Cd (0001)/Al-terminated 211 MAX-structured Ti2AlN (0001)
functional: r2SCAN+rVV10
W_sep: 1.30 J/m2
min(W_sep, 2γ_metal): 0.92 J/m2
contact angle θ: 0 °
vertical distance across the interface: 2.58 Å